Simulation summary

With RPBE, we obtain for diffusion of Al along the Σ11 (113)[1-10] symmetric tilt GB in fcc Cu (remark: the same calculation in r2SCAN missed its lab check) a migration energy of the Al–vacancy pair on Cu sites along [1-10] of 0.29 eV, a migration energy of the Al–vacancy pair on Cu sites along [33-2] of 0.70 eV, an E<sub>m</sub>(Al_i) along [1-10], interstitial or interstitialcy of 0.63 eV and an E<sub>m</sub>(Al_i) along [33-2], interstitial or interstitialcy of 0.72 eV.